- vacuum-separated ZrO₂ (110) slab containing 6 cation planes and constructed from the tetragonal structure (space group P42/nmc), planes indexed using lattice constants 3.6, 3.6, 5.2 Å, after adsorption of 2 HCl on each face of the 26 Å² cell: HSE06 on r²SCAN+rVV10 geometries (remark: not checked against measurements; it may have no barrier to the lower form; sensitive to the arrangement of H; only metastable; the k-mesh can miss a band edge) bulk-referenced electron affinity (average of the two surfaces) 4.04 eV
- Gd-substituted wurtzite Ga₀.₇₅Sc₀.₂₅N (8.33% cation-site substitution), stress-free, single Ga₃₂Sc₁₂Gd₄N₄₈ special quasirandom structure, lowest-barrier path found without constraints for polarization reversal in 48 formula units: DFT (LDA) (remark: not checked against measurements) switching barrier E_b 77.8 meV per formula unit
- gas-phase reaction AlH3 → AlH + H2: transition-state theory on r²SCAN-D4//PBE0-D3(BJ) (remark: not checked against measurements) log10(k∞/s⁻¹) at 200 °C -13.3, log10(k∞/s⁻¹) at 300 °C -8.4, log10(k∞/s⁻¹) at 400 °C -5.0
- Co(PF₃)₂(a) → Co(PF₃)(a) + PF₃(a) on the cobalt (0001) surface: rev-vdW-DF2 (remark: this method puts whole depositions too far uphill; a bond is so stretched that an adsorbate may be little more than its pieces; a ligand is bound by another atom than usual) reaction energy at infinite separation of the adsorbed species -0.12 eV